{"compound": "gas-phase reaction VO(OiPr)3 + H2O → VO(OH)(OiPr)2 + iPrOH", "method": "transition-state theory on ωB97M(2)//PBE0-D3(BJ)", "remark": "not checked against measurements; the barrier from the reactants' complex may be much higher", "log10 of the rate per molecule in s⁻¹ under 100 Pa of the co-reactant (200 °C)": -2.0, "log10 of the rate per molecule in s⁻¹ under 100 Pa of the co-reactant (300 °C)": -1.2, "log10 of the rate per molecule in s⁻¹ under 100 Pa of the co-reactant (400 °C)": -0.6}
{"compound": "cobalt silicide CoSi", "space_group": "P2₁3, No. 198", "system": "random substitution of silicon by cobalt, 12% Si-site defects, equivalent to 6.2 in every 100 lattice sites, spins initialized ferromagnetically", "method": "LDA on PBEsol geometries", "mean size of an atom's magnetic moment [μB]": 0.14, "largest size of an atom's magnetic moment [μB]": 1.47}
{"compound": "electron-induced dipolar dissociation of gaseous CH₂BrI into Br⁻ and CH₂I⁺", "method": "B2GP-PLYP-D3(BJ)//ωB97X-D3(BJ)", "remark": "not checked against measurements", "thermochemical threshold energy at 0 K [eV]": 7.75}
{"compound": "hexagonal wurtzite AlN with a cation-site Be fraction of 2.08% and an anion-site O fraction of 2.08%", "system": "σ = 0, single SQS configuration, Al₄₇BeN₄₇O", "method": "DFT-r2SCAN", "remark": "not checked against measurements", "lattice constant a [Å]": 3.104, "lattice constant c [Å]": 4.968}
{"compound": "hydroxylated monoclinic ZrO2(-111), with 4.5 bridging OH per nm²", "system": "tricarbonyl(trimethylenemethane)ruthenium adsorbed on a full inhibitor layer of butylphosphonic acid (bound by BuPO3H2 + OH* → PC4H10O3* + H2O; 4.5 per nm²), less one molecule per cell,, 1.33 nm² cell", "method": "r2SCAN+rVV10", "remark": "not checked against measurements; the reference layer relaxed to a lower form", "molecular adsorption energy (negative if bound) [eV]": -0.59}
{"compound": "the reaction TiNI3* → TiNI2* + I* on N/Ti-terminated TiN(100)", "method": "r2SCAN+rVV10//rev-vdW-DF2", "remark": "the same calculation in rev-vdW-DF2 missed its lab check", "activation barrier from the adsorbed reactant [eV]": 0.34}
{"compound": "α-quartz SiO2", "space_group": "P3221", "system": "Pt on Si's site, net spin 2 μB at charge 0 and 1 μB at charge -1", "method": "r2SCAN + one-dimensional multiphonon theory with HSE06 coupling", "remark": "one vibration describes it poorly; other routes probably dominate; such values missed their lab check badly, and real capture can be far faster", "direct multiphonon capture cross-section at 300 K (hole capture at charge -1) [cm²]": 1.2e-21}
{"compound": "In₂O₃ with an amorphous structure", "system": "O atom (bonded to 3 In; 3.81 Å from the defect) (the higher in coupling of 2 such) at interstitial H (charge -1; as a hydroxyl; nearest metals In at 2.6 Å, In at 2.7 Å, In at 2.8 Å, In at 2.8 Å and In at 3.1 Å)", "method": "HSE06 on r2SCAN geometries", "remark": "such values missed their lab check; a learned potential made the glass; it may ionize in a larger cell; metals trap two of the electrons, and in HSE06 such forms are almost never as stable as charge +1; includes a lasting rearrangement of the glass", "quadrupole coupling C_Q of ¹⁷O [MHz]": 4.93}